Relaxed structures from a DFT study of Er on B's site in Al7BN8 (Cm)

They can include metastable forms and reference structures, such as a clean host or a free molecule. Learned potentials proposed many of the starting structures, and made any amorphous part.

A periodic cell (Al42B5ErN48, charge +2), relaxed in HSE06 with forces of up to 0.29 eV/Å left:
96
Lattice="9.7657 0 0.0055 4.8829 -9.1373 0.0027 -0.0177 0 -10.5579" pbc="T T T"
Al 4.866 -9.114 -10.515
N 7.986 -9.099 -10.494
Al 5.016 -6.074 -10.529
N 12.92 -6.09 -10.52
Al 4.891 -3.075 -10.545
Al 9.866 -3.064 -10.52
N 8.011 -3.009 -10.529
Al 5.013 0 -10.527
Al 2.405 -1.573 -10.092
Al 7.418 -7.428 -9.829
N 10.398 -7.573 -9.723
Al 12.231 -7.573 -9.689
Al 7.307 -1.546 -9.66
N 5.538 -7.627 -9.584
Al 2.49 -4.63 -9.61
N 10.375 -4.585 -9.615
N 5.514 -4.548 -9.608
Al 7.392 -4.49 -9.619
N 5.414 -1.558 -9.609
N 10.427 -1.492 -9.562
N 8.155 -7.16 -8.139
Al 4.718 -7.462 -7.89
Al 9.984 -7.491 -7.921
N 12.66 -7.362 -7.835
N 3.055 -4.687 -7.781
Al 4.964 -4.564 -7.833
Al 9.837 -4.526 -7.835
N 7.936 -4.303 -7.778
N 7.765 -1.673 -7.817
Al 9.618 -1.612 -7.843
Al 5.193 -1.526 -7.753
Er 7.099 -8.957 -7.546
N 3.401 -1.536 -7.118
N 4.991 -9.1 -7.042
Al 12.392 -9.076 -6.964
N 10.514 -9.034 -7.035
N 5.552 -6.109 -6.987
B 12.181 -6.066 -6.992
N 10.614 -6.003 -6.971
Al 7.398 -5.915 -7.03
B 7.328 -3.047 -6.997
N 10.447 -2.996 -6.977
N 5.754 -3.107 -6.947
Al 2.513 -3.166 -6.833
N 3.193 -0.591 -5.756
N 12.736 -6.162 -5.368
N 7.895 -3.03 -5.388
Al 4.862 -6.116 -5.271
N 7.998 -6.089 -5.286
Al 9.88 -6.109 -5.254
Al 4.993 -0.078 -5.328
Al 4.982 -3.1 -5.226
Al 9.776 -3.051 -5.25
N 7.899 -0.02 -5.159
Al 9.743 -0.031 -5.195
N 3.12 -3.237 -5.122
N 10.297 -7.677 -4.355
Al 7.386 -4.547 -4.387
Al 12.19 -7.67 -4.322
N 5.517 -7.643 -4.347
Al 12.223 -4.667 -4.29
N 5.519 -4.647 -4.34
N 10.352 -4.572 -4.335
Al 2.503 -1.711 -4.342
N 5.501 -1.563 -4.334
Al 7.356 -1.532 -4.319
N 10.394 -1.542 -4.334
Al 7.299 -7.315 -4.177
Al 9.862 -7.621 -2.56
Al 4.957 -4.561 -2.575
Al 9.828 -4.587 -2.569
Al 4.965 -1.553 -2.569
Al 9.848 -1.515 -2.553
N 12.793 -7.756 -2.489
Al 4.934 -7.64 -2.545
N 7.952 -7.485 -2.484
N 7.91 -4.678 -2.547
N 3.035 -4.47 -2.486
N 3.041 -1.659 -2.494
N 7.935 -1.388 -2.484
B 2.46 -3.135 -1.75
Al 7.391 -9.116 -1.744
N 5.717 -6.09 -1.735
N 10.441 -6.091 -1.726
Al 12.274 -6.106 -1.67
B 7.336 -5.964 -1.716
N 5.554 -3.059 -1.7
N 10.604 -3.057 -1.711
Al 7.388 -3.034 -1.698
N 0.674 -0.005 -1.673
N 5.717 -0.023 -1.725
B 7.349 -0.021 -1.714
N 7.886 -5.954 -0.248
N 3.015 -3.141 -0.174
N 7.88 -0.008 -0.095
Al 9.785 -6.059 -0.017

A periodic cell (Al42B5ErN48), relaxed in DD-RSH-CAM with forces of up to 0.10 eV/Å left:
96
Lattice="9.7657 0 0.0055 4.8829 -9.1373 0.0027 -0.0177 0 -10.5579" pbc="T T T"
Al 0.013 -0.001 -10.552
Al 5.005 -6.08 -10.542
N 12.904 -6.093 -10.54
Al 9.889 -3.059 -10.54
N 8.022 -3.046 -10.542
N 3.112 -0.001 -10.499
Al 5.005 -0.001 -10.546
N 10.414 -7.588 -9.701
Al 12.262 -7.59 -9.689
Al 7.377 -7.538 -9.742
Al 2.495 -1.602 -9.745
N 5.531 -1.551 -9.704
Al 7.379 -1.549 -9.692
N 5.487 -7.627 -9.626
Al 2.487 -4.626 -9.642
N 10.37 -4.597 -9.621
N 5.488 -4.542 -9.623
Al 7.371 -4.514 -9.638
N 10.371 -1.512 -9.624
N 8.093 -7.275 -8.06
N 3.21 -1.864 -8.062
Al 4.822 -7.576 -7.871
Al 9.936 -7.512 -7.925
Al 4.937 -4.596 -7.852
Al 5.053 -1.627 -7.927
Al 9.705 -1.563 -7.869
N 12.691 -7.489 -7.811
N 3.028 -4.803 -7.791
Al 9.82 -4.544 -7.849
N 7.912 -4.336 -7.786
N 7.808 -1.649 -7.815
N 5.54 -6.112 -7.002
N 10.605 -6.05 -6.985
B 12.207 -6.094 -7.003
Al 7.383 -5.953 -7.009
Al 2.5 -3.186 -7.012
N 5.722 -3.09 -6.988
B 7.324 -3.045 -7.004
N 10.423 -3.027 -7.001
N 0.416 -0.001 -7.017
Er 2.628 0 -7.037
N 5.378 -0.001 -6.993
Al 7.326 -0.001 -6.969
N 12.762 -6.099 -5.395
N 7.88 -3.04 -5.398
Al 4.889 -6.103 -5.279
N 7.997 -6.109 -5.262
Al 5.003 -3.055 -5.251
N 3.115 -3.03 -5.265
Al 9.772 -3.036 -5.276
Al 9.886 -6.084 -5.248
Al -0.004 -0.001 -5.219
N 7.896 -0.001 -5.214
Al 4.962 -0.001 -5.133
N 3.121 -0.001 -4.904
N 5.501 -4.604 -4.365
Al 7.382 -4.591 -4.376
Al 2.499 -4.548 -4.379
N 10.383 -4.535 -4.362
N 5.482 -7.603 -4.345
N 10.408 -7.586 -4.317
Al 12.261 -7.617 -4.33
N 5.526 -1.552 -4.32
Al 7.378 -1.522 -4.333
N 10.365 -1.536 -4.342
Al 7.375 -7.545 -4.233
Al 2.492 -1.594 -4.236
Al 4.96 -7.626 -2.559
Al 9.848 -7.583 -2.553
Al 4.966 -4.565 -2.588
Al 9.848 -4.574 -2.586
Al 4.965 -1.557 -2.556
Al 9.844 -1.513 -2.556
N 12.815 -7.747 -2.497
N 7.931 -4.678 -2.546
N 3.049 -4.461 -2.549
N 7.934 -1.392 -2.499
N 7.929 -7.431 -2.437
N 3.045 -1.708 -2.44
N 5.714 -6.084 -1.736
B 7.362 -6.059 -1.71
N 10.445 -6.071 -1.71
Al 12.28 -6.087 -1.701
B 2.479 -3.08 -1.713
N 5.562 -3.068 -1.713
Al 7.397 -3.052 -1.704
N 10.597 -3.054 -1.733
N 0.687 -0.001 -1.712
Al 2.523 -0.001 -1.693
N 5.711 0 -1.744
B 7.356 -0.001 -1.72
N 7.87 -6.022 -0.182
N 2.988 -3.118 -0.185
N 7.902 -0.001 -0.136
Al 9.77 -6.077 -0.006
Al 4.887 -3.063 -0.009

A periodic cell (Al42B5ErN48, charge -1, net moment 1 μB), relaxed in DD-RSH-CAM with forces of up to 0.14 eV/Å left:
96
Lattice="9.7657 0 0.0055 4.8829 -9.1373 0.0027 -0.0177 0 -10.5579" pbc="T T T"
Al -0.002 -0.003 -10.555
Al 9.869 -9.13 -10.541
Al 4.987 -6.087 -10.542
N 12.885 -6.086 -10.531
Al 9.876 -3.057 -10.549
N 3.095 -0.006 -10.485
N 10.395 -7.581 -9.689
Al 12.244 -7.579 -9.672
Al 7.362 -7.548 -9.72
Al 7.361 -4.512 -9.675
Al 2.485 -1.606 -9.738
N 5.519 -1.548 -9.713
Al 7.37 -1.546 -9.725
N 5.472 -7.63 -9.619
Al 2.478 -4.617 -9.639
N 10.362 -4.591 -9.62
N 5.476 -4.544 -9.634
N 10.361 -1.515 -9.622
N 3.199 -1.86 -8.055
N 8.077 -7.298 -8.032
Al 4.811 -7.575 -7.865
Al 9.922 -7.516 -7.913
Al 4.93 -4.597 -7.86
Al 5.045 -1.627 -7.936
N 7.797 -1.642 -7.853
Al 9.69 -1.57 -7.869
N 12.681 -7.485 -7.796
N 3.019 -4.8 -7.787
Al 9.809 -4.538 -7.849
N 7.901 -4.35 -7.831
N 5.533 -6.11 -7.002
B 12.201 -6.095 -6.998
N 10.595 -6.049 -6.983
Al 7.378 -5.946 -7
Al 2.488 -3.184 -7.001
N 5.705 -3.094 -7.012
B 7.32 -3.051 -7.041
N 10.411 -3.026 -6.988
N 0.396 -0.002 -7.016
Er 2.608 -0.013 -7.014
N 5.372 -0.007 -6.99
Al 7.32 -0.015 -6.963
N 7.855 -3.039 -5.523
N 12.761 -6.101 -5.392
Al 4.892 -6.096 -5.272
Al 5.014 -3.054 -5.256
N 3.117 -3.029 -5.261
N 7.989 -6.085 -5.249
Al 9.876 -6.082 -5.244
Al 9.734 -3.035 -5.248
N 7.883 -0.023 -5.201
Al 9.746 0 -5.209
Al 4.97 -0.006 -5.125
N 8.008 -9.132 -4.895
N 5.506 -4.599 -4.366
Al 2.497 -4.547 -4.371
N 10.387 -4.543 -4.365
N 10.371 -1.521 -4.351
N 5.474 -7.602 -4.343
N 10.401 -7.585 -4.314
Al 12.254 -7.625 -4.324
Al 7.407 -4.529 -4.338
N 5.533 -1.556 -4.318
Al 7.406 -1.587 -4.294
Al 7.371 -7.534 -4.225
Al 2.49 -1.591 -4.229
Al 4.943 -7.636 -2.554
Al 4.979 -4.57 -2.587
Al 9.795 -4.542 -2.596
Al 4.978 -1.549 -2.553
Al 9.788 -1.542 -2.571
N 12.801 -7.705 -2.493
Al 9.831 -7.57 -2.547
N 7.889 -4.811 -2.485
N 3.056 -4.449 -2.543
N 7.915 -7.47 -2.426
N 3.052 -1.709 -2.436
N 7.892 -1.258 -2.438
Al 7.432 -3.049 -1.806
N 10.567 -9.112 -1.73
B 12.229 -9.098 -1.704
N 5.689 -6.108 -1.724
B 7.355 -6.096 -1.698
Al 12.263 -6.062 -1.7
N 10.428 -6.049 -1.714
B 2.483 -3.075 -1.711
N 5.577 -3.067 -1.725
N 10.612 -3.052 -1.724
N 0.668 -0.019 -1.715
Al 2.505 -0.019 -1.685
N 7.859 -6.05 -0.158
N 2.994 -3.115 -0.179
N 12.772 -9.107 -0.108
Al 9.758 -6.072 -0.009
Al 4.895 -3.062 -0.027
N 8.029 -3.044 -0.031

A periodic cell (Al42B5ErN48, charge -2), relaxed in DD-RSH-CAM with forces of up to 0.16 eV/Å left:
96
Lattice="9.7657 0 0.0055 4.8829 -9.1373 0.0027 -0.0177 0 -10.5579" pbc="T T T"
Al 9.859 -9.123 -10.54
Al 4.978 -6.095 -10.541
N 12.875 -6.082 -10.524
N 3.086 -0.011 -10.475
Al 7.37 -1.546 -9.76
Al 7.357 -7.558 -9.699
N 10.387 -7.577 -9.679
Al 12.237 -7.571 -9.657
Al 7.363 -4.512 -9.71
Al 2.484 -1.611 -9.735
N 5.515 -1.545 -9.723
N 5.466 -7.634 -9.612
Al 2.478 -4.61 -9.637
N 10.365 -4.587 -9.621
N 5.475 -4.548 -9.645
N 10.361 -1.519 -9.623
N 3.196 -1.861 -8.052
N 8.07 -7.311 -8.007
Al 4.809 -7.576 -7.86
Al 9.916 -7.519 -7.901
Al 4.931 -4.598 -7.869
Al 9.806 -4.534 -7.851
N 7.9 -4.361 -7.872
Al 5.044 -1.627 -7.945
N 7.795 -1.635 -7.893
Al 9.684 -1.576 -7.872
N 12.679 -7.484 -7.784
N 3.019 -4.8 -7.786
B 7.324 -3.052 -7.08
N 5.535 -6.108 -7.003
B 12.204 -6.098 -6.99
N 10.593 -6.049 -6.981
Al 7.383 -5.934 -6.989
Al 2.486 -3.186 -6.993
N 5.697 -3.096 -7.035
N 10.41 -3.027 -6.981
N 0.386 -0.005 -7.015
Er 2.599 -0.024 -6.996
N 5.377 -0.013 -6.99
Al 7.327 -0.032 -6.956
N 7.842 -3.034 -5.623
N 12.768 -6.103 -5.392
Al 4.904 -6.09 -5.267
Al 5.034 -3.053 -5.261
N 3.128 -3.026 -5.261
N 7.99 -6.059 -5.235
Al 9.874 -6.076 -5.238
Al 9.702 -3.033 -5.224
N 7.88 -0.044 -5.188
Al 9.74 -0.004 -5.204
Al 4.985 -0.011 -5.119
N 8.021 -9.124 -4.887
N 5.516 -4.595 -4.367
Al 2.506 -4.545 -4.366
N 10.403 -4.547 -4.367
N 10.389 -1.512 -4.359
N 5.477 -7.603 -4.343
N 10.404 -7.582 -4.312
Al 12.257 -7.634 -4.319
Al 7.441 -4.449 -4.291
Al 7.438 -1.661 -4.251
N 5.544 -1.559 -4.318
Al 7.377 -7.518 -4.217
Al 2.5 -1.587 -4.222
Al 4.936 -7.647 -2.551
Al 5.002 -4.574 -2.586
Al 9.748 -4.513 -2.609
Al 9.74 -1.571 -2.588
Al 5.002 -1.545 -2.552
N 12.796 -7.668 -2.49
Al 9.823 -7.559 -2.543
N 3.07 -4.442 -2.539
N 7.911 -7.506 -2.416
N 7.863 -4.904 -2.441
N 3.066 -1.71 -2.431
N 7.866 -1.167 -2.398
Al 7.47 -3.05 -1.91
N 10.553 -9.088 -1.72
B 12.225 -9.059 -1.692
N 5.676 -6.131 -1.714
B 7.353 -6.135 -1.683
N 10.419 -6.031 -1.717
Al 12.255 -6.04 -1.7
B 2.49 -3.075 -1.713
N 5.594 -3.067 -1.732
N 10.633 -3.052 -1.723
N 0.658 -0.037 -1.719
Al 2.496 -0.039 -1.683
N 3.005 -3.114 -0.175
N 12.768 -9.081 -0.088
N 7.857 -6.076 -0.136
N 8.031 -3.045 -0.073
Al 9.754 -6.069 -0.012
Al 4.907 -3.063 -0.042
Al 9.892 -3.057 -0.004
Al 0.01 -0.006 0

A periodic cell (Al42B5ErN48, charge +1, net moment 1 μB), relaxed in DD-RSH-CAM:
96
Lattice="9.7657 0 0.0055 4.8829 -9.1373 0.0027 -0.0177 0 -10.5579" pbc="T T T"
Al 0.014 -0.001 -10.555
Al 5.006 -0.001 -10.551
Al 5.016 -6.074 -10.549
N 12.914 -6.1 -10.539
Al 9.898 -3.065 -10.546
N 8.031 -3.041 -10.541
N 3.116 -0.001 -10.496
Al 2.507 -1.603 -9.75
N 10.41 -7.588 -9.698
Al 12.254 -7.598 -9.708
Al 7.39 -7.536 -9.748
N 5.526 -1.551 -9.701
Al 7.369 -1.545 -9.711
N 5.498 -7.629 -9.623
Al 2.494 -4.631 -9.645
N 10.376 -4.597 -9.617
N 5.493 -4.542 -9.62
Al 7.377 -4.51 -9.642
N 10.379 -1.51 -9.618
N 8.083 -7.295 -8.047
N 3.201 -1.845 -8.05
Al 4.797 -7.499 -7.916
Al 9.929 -7.509 -7.926
Al 4.948 -4.586 -7.851
Al 5.046 -1.629 -7.929
Al 9.671 -1.639 -7.912
N 12.689 -7.509 -7.812
N 3.036 -4.806 -7.786
Al 9.831 -4.553 -7.848
N 7.921 -4.335 -7.784
N 7.798 -1.637 -7.815
N 5.548 -6.111 -7
N 10.614 -6.053 -6.982
B 12.21 -6.075 -6.982
Al 7.393 -5.952 -7.003
Al 2.509 -3.187 -7.005
N 5.728 -3.086 -6.987
B 7.325 -3.059 -6.991
N 10.43 -3.025 -6.998
N 0.284 0 -7.011
Er 2.609 -0.001 -7.044
N 5.353 -0.001 -6.994
Al 7.289 -0.003 -6.976
N 12.766 -6.096 -5.399
N 7.883 -3.042 -5.401
Al 4.893 -6.097 -5.274
N 8.004 -6.107 -5.261
N 3.121 -3.032 -5.264
Al 9.775 -3.042 -5.271
Al 9.89 -6.085 -5.244
Al 5.007 -3.055 -5.247
N 7.911 -0.002 -5.238
Al -0.004 -0.001 -5.123
Al 4.946 -0.001 -5.134
N 3.099 -0.001 -4.933
N 5.507 -4.603 -4.366
Al 7.386 -4.594 -4.37
Al 2.504 -4.545 -4.372
N 10.389 -4.536 -4.363
N 5.49 -7.595 -4.337
N 10.409 -7.595 -4.321
Al 12.26 -7.61 -4.334
N 5.526 -1.544 -4.324
Al 7.377 -1.53 -4.336
N 10.374 -1.544 -4.335
Al 7.385 -7.538 -4.23
Al 2.503 -1.601 -4.233
Al 4.974 -4.563 -2.588
Al 9.856 -4.577 -2.585
Al 4.975 -1.556 -2.553
N 12.822 -7.749 -2.508
Al 4.968 -7.619 -2.546
Al 9.858 -7.584 -2.55
N 7.941 -4.681 -2.544
N 3.059 -4.459 -2.547
Al 9.851 -1.52 -2.543
N 7.94 -1.391 -2.51
N 7.938 -7.435 -2.438
N 3.055 -1.705 -2.44
N 5.724 -6.082 -1.735
B 7.373 -6.06 -1.711
N 10.456 -6.072 -1.712
Al 12.289 -6.086 -1.704
B 2.49 -3.079 -1.713
N 5.573 -3.067 -1.715
Al 7.406 -3.054 -1.707
N 10.607 -3.056 -1.732
N 0.691 -0.001 -1.71
Al 2.528 -0.001 -1.69
N 5.72 0 -1.745
B 7.362 -0.002 -1.73
N 7.879 -6.02 -0.181
N 2.995 -3.12 -0.183
N 7.905 -0.002 -0.144
Al 9.778 -6.074 -0.011
Al 4.894 -3.065 -0.015

A periodic cell (Al42B5ErN48, charge +2), relaxed in DD-RSH-CAM with forces of up to 0.11 eV/Å left:
96
Lattice="9.7657 0 0.0055 4.8829 -9.1373 0.0027 -0.0177 0 -10.5579" pbc="T T T"
Al 4.86 -9.11 -10.519
N 7.985 -9.096 -10.504
Al 5.008 -6.07 -10.527
N 12.913 -6.089 -10.522
Al 4.889 -3.067 -10.544
Al 9.853 -3.069 -10.521
N 8.004 -3.01 -10.531
Al 5.012 0 -10.525
Al 2.375 -1.566 -10.146
Al 7.411 -7.433 -9.822
N 10.397 -7.573 -9.72
Al 12.229 -7.57 -9.687
Al 7.31 -1.545 -9.658
N 5.53 -7.624 -9.589
Al 2.486 -4.628 -9.613
N 10.37 -4.586 -9.615
N 5.508 -4.544 -9.61
Al 7.384 -4.486 -9.62
N 5.422 -1.555 -9.606
N 10.416 -1.494 -9.574
N 8.146 -7.175 -8.13
Al 4.729 -7.468 -7.888
Al 9.979 -7.496 -7.919
N 12.67 -7.367 -7.833
N 3.054 -4.686 -7.783
Al 4.964 -4.565 -7.835
Al 9.841 -4.522 -7.834
N 7.937 -4.311 -7.778
N 7.775 -1.675 -7.818
Al 9.625 -1.609 -7.844
Al 5.198 -1.526 -7.75
Er 7.117 -8.988 -7.55
N 3.421 -1.55 -7.084
N 5.003 -9.101 -7.039
Al 12.386 -9.079 -6.961
N 10.513 -9.036 -7.033
N 5.55 -6.107 -6.987
B 12.18 -6.071 -6.996
N 10.612 -6.005 -6.975
Al 7.396 -5.922 -7.028
B 7.33 -3.055 -7
N 10.45 -2.994 -6.976
N 5.76 -3.108 -6.948
Al 2.516 -3.171 -6.825
N 3.208 -0.613 -5.757
N 12.738 -6.16 -5.367
N 7.901 -3.029 -5.385
Al 4.86 -6.111 -5.273
N 8 -6.083 -5.284
Al 9.881 -6.109 -5.254
Al 4.995 -0.078 -5.328
Al 4.985 -3.1 -5.224
Al 9.779 -3.049 -5.249
N 7.908 -0.018 -5.161
Al 9.749 -0.027 -5.193
N 3.123 -3.242 -5.116
N 10.306 -7.675 -4.359
Al 7.387 -4.54 -4.387
Al 12.195 -7.67 -4.326
N 5.512 -7.635 -4.343
Al 12.221 -4.668 -4.29
N 5.521 -4.646 -4.338
N 10.352 -4.572 -4.336
Al 2.505 -1.716 -4.342
N 5.506 -1.564 -4.333
Al 7.36 -1.528 -4.325
N 10.398 -1.539 -4.335
Al 7.284 -7.283 -4.162
Al 9.865 -7.619 -2.566
Al 4.957 -4.558 -2.574
Al 9.827 -4.59 -2.571
Al 4.968 -1.55 -2.57
Al 9.851 -1.514 -2.555
N 12.792 -7.754 -2.49
Al 4.93 -7.639 -2.543
N 7.958 -7.485 -2.489
N 7.908 -4.676 -2.541
N 3.034 -4.474 -2.487
N 3.043 -1.654 -2.493
N 7.937 -1.39 -2.487
Al 7.391 -9.105 -1.756
B 2.46 -3.146 -1.751
N 5.715 -6.086 -1.731
N 10.437 -6.091 -1.726
Al 12.268 -6.106 -1.671
B 7.334 -5.954 -1.703
N 5.55 -3.056 -1.699
N 10.601 -3.057 -1.709
Al 7.383 -3.03 -1.697
N 0.676 -0.003 -1.674
N 5.714 -0.02 -1.724
B 7.347 -0.02 -1.716
N 7.883 -5.958 -0.24
N 3.013 -3.14 -0.177
N 7.878 -0.006 -0.093
Al 9.785 -6.062 -0.018
